First-principles data

At the DFT (r2SCAN) level, an In atom (with a share of the trapped electrons; neighbours O at 2.15, 2.16, 2.35 and 2.35 Å; nearest metal Zn at 2.96 Å; 1.63 Å from the defect) at an O vacancy holding one H (charge -1; as H on metal; the missing O was bonded to 1 Ga and 2 Zn; nearest metals In at 1.6 Å, In at 1.8 Å, Zn at 1.9 Å, Zn at 3.5 Å and In at 3.6 Å) in amorphous mixed oxide of indium, gallium and zinc in the atomic proportions 5:1:3 (remark: not checked against measurements; a learned potential made the glass; it may ionize in a larger cell; metals trap two of the electrons, and in HSE06 such forms are almost never as stable as charge +1; without the cell's charged background, about 0.2 eV higher per unit of positive charge; with the core hole its sign may differ) shows an initial-state In 1s binding-energy shift (relative to its element's mean in the defect-free film) of 0.28 eV and an initial-state In 1s binding-energy shift (relative to the same atom without the defect) of 0.35 eV.
According to DFT (r2SCAN), an In atom (bonded to 4 O; to 5 O without the defect; 2.15 Å from the defect) at an O vacancy (charge 0; the missing O was bonded to 3 In and 1 Zn; nearest metals In at 1.7 Å, Zn at 1.8 Å, In at 2.2 Å, In at 3.0 Å and In at 3.3 Å) in a-In-Zn-O (cation ratio In:Zn = 2:1) (remark: not checked against measurements; a learned potential made the glass; it may ionize in a larger cell; with the core hole its sign may differ) has an initial-state In 1s binding-energy shift (relative to its element's mean in the defect-free film) of 0.27 eV and an initial-state In 1s binding-energy shift (relative to the same atom without the defect) of 0.35 eV.
According to DFT (r2SCAN), an In atom (bonded to 6 O; 3.67 Å from the defect) at an O vacancy (charge +2; the missing O was bonded to 1 In, 1 Ga and 2 Zn; nearest metals In at 2.4 Å, Zn at 2.4 Å, Ga at 2.6 Å, Zn at 3.0 Å and Zn at 3.2 Å) in non-crystalline InGaZnO4 formed by cooling at 270 kelvin per picosecond (remark: not checked against measurements; a learned potential made the glass; without the cell's charged background, about 0.2 eV higher per unit of positive charge; with the core hole its sign may differ) has an initial-state In 1s binding-energy shift (relative to its element's mean in the defect-free film) of 0.04 eV and an initial-state In 1s binding-energy shift (relative to the same atom without the defect) of 0.15 eV.
At the DFT (r2SCAN) level, an In atom (with a share of the trapped electrons; neighbours O at 2.17, 2.20, 2.38 and 2.52 Å; nearest metal Zn at 2.80 Å; 1.74 Å from the defect) at an O vacancy (charge 0; the missing O was bonded to 1 In, 1 Ga and 2 Zn; nearest metals Zn at 1.7 Å, In at 1.7 Å, Ga at 2.0 Å, Zn at 2.4 Å and Zn at 3.5 Å) in amorphous mixed oxide of indium, gallium and zinc in the atomic proportions 2:1:3 (remark: not checked against measurements; a learned potential made the glass; it may ionize in a larger cell; includes a lasting rearrangement of the glass; with the core hole its sign may differ) shows an initial-state In 1s binding-energy shift (relative to its element's mean in the defect-free film) of 0.30 eV and an initial-state In 1s binding-energy shift (relative to the same atom without the defect) of 0.03 eV.
According to DFT (r2SCAN), an In atom (neighbours O at 2.06, 2.11, 2.14, 2.20, 2.28 and 2.62 Å; nearest metal Ga at 3.01 Å) in amorphous mixed oxide of indium, gallium and zinc in the atomic proportions 1:4:1 (defect-free, quenched sample 2) (remark: not checked against measurements; a learned potential made the glass) has an initial-state In 1s binding-energy shift (relative to its element's mean in the defect-free film) of -0.43 eV.
According to DFT (r2SCAN), an In atom (bonded to 5 O; 2.97 Å from the defect) at interstitial H (charge -1; as a hydroxyl; nearest metals Zn at 2.5 Å, In at 2.7 Å, Ga at 2.8 Å, In at 2.8 Å and In at 3.0 Å) in amorphous mixed oxide of indium, gallium and zinc in the atomic proportions 1:3:2 (remark: not checked against measurements; a learned potential made the glass; metals trap two of the electrons, and in HSE06 such forms are almost never as stable as charge +1; includes a lasting rearrangement of the glass; without the cell's charged background, about 0.2 eV higher per unit of positive charge; with the core hole its sign may differ) has an initial-state In 1s binding-energy shift (relative to its element's mean in the defect-free film) of 0.21 eV and an initial-state In 1s binding-energy shift (relative to the same atom without the defect) of -0.13 eV.
According to DFT (r2SCAN), an In atom (bonded to 5 O; to 6 O without the defect; 3.61 Å from the defect) at interstitial H (charge -1; as H on metal; nearest metals In at 1.8 Å, In at 2.0 Å, Ga at 2.4 Å, In at 2.9 Å and In at 3.5 Å) in amorphous In-Ga oxide (In:Ga = 3:1) (remark: not checked against measurements; a learned potential made the glass; usually not the lowest form at this charge; includes a lasting rearrangement of the glass; without the cell's charged background, about 0.2 eV higher per unit of positive charge; with the core hole its sign may differ) has an initial-state In 1s binding-energy shift (relative to its element's mean in the defect-free film) of 0.19 eV and an initial-state In 1s binding-energy shift (relative to the same atom without the defect) of 0.07 eV.
According to DFT (r2SCAN), an In atom (bonded to 6 O; to 5 O without the defect; 2.18 Å from the defect) at an O vacancy (charge +2; the missing O was bonded to 4 In; nearest metals In at 2.2 Å, In at 2.2 Å, In at 2.7 Å, In at 3.4 Å and In at 3.7 Å) in amorphous mixed oxide of indium, gallium and zinc in the atomic proportions 4:1:1 (remark: not checked against measurements; a learned potential made the glass; includes a lasting rearrangement of the glass; without the cell's charged background, about 0.2 eV higher per unit of positive charge; with the core hole its sign may differ) has an initial-state In 1s binding-energy shift (relative to its element's mean in the defect-free film) of -0.05 eV and an initial-state In 1s binding-energy shift (relative to the same atom without the defect) of 0.09 eV.
According to DFT (r2SCAN), an In atom (bonded to 5 O and 1 H; to 5 O without the defect; 2.24 Å from the defect) at interstitial H (charge -1; as H on metal; nearest metals In at 1.9 Å, In at 2.2 Å, In at 2.5 Å, In at 3.4 Å and In at 3.6 Å) in amorphous In-Ga-Zn oxide (In:Ga:Zn = 10:1:1) (remark: not checked against measurements; a learned potential made the glass; usually not the lowest form at this charge; includes a lasting rearrangement of the glass; without the cell's charged background, about 0.2 eV higher per unit of positive charge; with the core hole its sign may differ) has an initial-state In 1s binding-energy shift (relative to its element's mean in the defect-free film) of 0.07 eV and an initial-state In 1s binding-energy shift (relative to the same atom without the defect) of -0.14 eV.
At the DFT (r2SCAN) level, an In atom (bonded to 5 O; 3.53 Å from the defect) at an O vacancy holding one H (charge -1; as H on metal; the missing O was bonded to 2 In, 1 Ga and 1 Zn; nearest metals Ga at 1.9 Å, Zn at 1.9 Å, In at 2.1 Å, In at 2.3 Å and In at 3.7 Å) in amorphous mixed oxide of indium, gallium and zinc in the atomic proportions 3:1:2 (remark: not checked against measurements; a learned potential made the glass; metals trap two of the electrons, and in HSE06 such forms are almost never as stable as charge +1; without the cell's charged background, about 0.2 eV higher per unit of positive charge; with the core hole its sign may differ) shows an initial-state In 1s binding-energy shift (relative to its element's mean in the defect-free film) of 0.29 eV and an initial-state In 1s binding-energy shift (relative to the same atom without the defect) of 0.05 eV.
At the DFT (r2SCAN) level, an In atom (bonded to 5 O; to 6 O without the defect; 2.45 Å from the defect) at an O vacancy (charge +2; the missing O was bonded to 2 In and 1 Ga; nearest metals In at 2.3 Å, Ga at 2.4 Å, In at 2.4 Å, In at 2.7 Å and Ga at 3.5 Å) in amorphous In-Ga-Zn oxide (In:Ga:Zn = 2:1:1) (remark: not checked against measurements; a learned potential made the glass; includes a lasting rearrangement of the glass; without the cell's charged background, about 0.2 eV higher per unit of positive charge; with the core hole its sign may differ) shows an initial-state In 1s binding-energy shift (relative to its element's mean in the defect-free film) of 0.31 eV and an initial-state In 1s binding-energy shift (relative to the same atom without the defect) of -0.18 eV.
At the DFT (r2SCAN) level, an In atom (bonded to 6 O; 3.49 Å from the defect) at an O vacancy (charge +2; the missing O was bonded to 2 Ga and 1 Zn; nearest metals Ga at 1.7 Å, Zn at 1.9 Å, Ga at 1.9 Å, Zn at 3.3 Å and In at 3.3 Å) in amorphous mixed oxide of indium, gallium and zinc in the atomic proportions 1:1:2 (remark: not checked against measurements; a learned potential made the glass; the structure isn't a minimum in HSE06; includes a lasting rearrangement of the glass; without the cell's charged background, about 0.2 eV higher per unit of positive charge; with the core hole its sign may differ) shows an initial-state In 1s binding-energy shift (relative to its element's mean in the defect-free film) of -0.23 eV and an initial-state In 1s binding-energy shift (relative to the same atom without the defect) of 0.05 eV.
According to DFT (r2SCAN), an In atom (bonded to 6 O; 3.23 Å from the defect) at interstitial H (charge -1; as H on metal; nearest metals Zn at 1.8 Å, In at 1.8 Å, Ga at 2.5 Å, Ga at 3.1 Å and In at 3.2 Å) in amorphous mixed oxide of indium, gallium and zinc in the atomic proportions 2:2:1 (remark: not checked against measurements; a learned potential made the glass; usually not the lowest form at this charge; without the cell's charged background, about 0.2 eV higher per unit of positive charge; with the core hole its sign may differ) has an initial-state In 1s binding-energy shift (relative to its element's mean in the defect-free film) of 0.05 eV and an initial-state In 1s binding-energy shift (relative to the same atom without the defect) of -0.09 eV.
According to DFT (r2SCAN), an In atom (bonded to 5 O; 2.97 Å from the defect) at an O vacancy holding one H (charge +1; as H on metal; the missing O was bonded to 1 In and 2 Ga; nearest metals Ga at 2.1 Å, Ga at 2.5 Å, In at 3.1 Å, Ga at 3.2 Å and Ga at 3.6 Å) in a-In-Ga-O (cation ratio In:Ga = 2:1) (remark: not checked against measurements; a learned potential made the glass; without the cell's charged background, about 0.2 eV higher per unit of positive charge; with the core hole its sign may differ) has an initial-state In 1s binding-energy shift (relative to its element's mean in the defect-free film) of -0.17 eV and an initial-state In 1s binding-energy shift (relative to the same atom without the defect) of -0.04 eV.
According to DFT (r2SCAN), an In atom (with a share of the trapped electrons; neighbours O at 2.09, 2.19, 2.26 and 2.32 Å; nearest metal Ga at 2.65 Å; 1.73 Å from the defect) at an O vacancy (charge 0; the missing O was bonded to 1 In and 2 Ga; nearest metals Ga at 1.5 Å, In at 1.7 Å, Ga at 2.9 Å, In at 3.0 Å and Zn at 3.2 Å) in amorphous mixed oxide of indium, gallium and zinc in the atomic proportions 4:2:3 (remark: not checked against measurements; a learned potential made the glass; with the core hole its sign may differ) has an initial-state In 1s binding-energy shift (relative to its element's mean in the defect-free film) of 0.11 eV and an initial-state In 1s binding-energy shift (relative to the same atom without the defect) of 0.04 eV.
According to DFT (r2SCAN), an In atom (bonded to 5 O; 3.17 Å from the defect) at interstitial H (charge -1; as a hydroxyl; nearest metals In at 2.5 Å, In at 2.5 Å, In at 2.6 Å, In at 2.8 Å and In at 2.8 Å) in amorphous In2O3 (remark: not checked against measurements; a learned potential made the glass; it may ionize in a larger cell; metals trap two of the electrons, and in HSE06 such forms are almost never as stable as charge +1; includes a lasting rearrangement of the glass; without the cell's charged background, about 0.2 eV higher per unit of positive charge; with the core hole its sign may differ) has an initial-state In 1s binding-energy shift (relative to its element's mean in the defect-free film) of -0.07 eV and an initial-state In 1s binding-energy shift (relative to the same atom without the defect) of -0.21 eV.